formula  space group  method  atomic volume [Å³/atom]
Y3GaAlN5  Cm  PET-MAD-S 1.6 (machine-learned potential)  12.6